Computed values

1. amorphous Si3N4 with 4.3 NH2 and 4.3 NH per nm², gain peak (mostly the rock of CH3 bonded to N) in the infrared difference spectrum (after less before, reacting groups only, field normal to the surface, 20 cm-1 line width) of the step N-H* + Hf(NMe2)4 → N-Hf(NMe2)3* + HNMe2, 1.2 nm² cell: r²SCAN+rVV10 (remark: not checked against measurements; one small patch, and a learned potential made the glass; the product may have lower forms) gain in integrated IR intensity per cell, taken as that of one line of matching height 17 km/mol